First-principles data

At the DFT (LDA) level, wurtzite AlN doped with 8.33% Sc on the cation sites ((0001) epitaxial film, -2% biaxial strain, alloy modeled by one Al<sub>44</sub>Sc<sub>4</sub>N<sub>48</sub> SQS) (remark: the same calculation in r2SCAN+rVV10 missed its lab check) shows an electromechanical coupling coefficient k_t² of 5.9 %.
At the DFT (LDA) level, wurtzite Al0.75Sc0.25N with B on 8.33% of the cation sites ((0001) film at -3% biaxial strain, one quasi-random Al32Sc12B4N48 cell) (remark: the same calculation in r2SCAN+rVV10 missed its lab check) shows an electromechanical coupling coefficient k_t² of 9.1 %.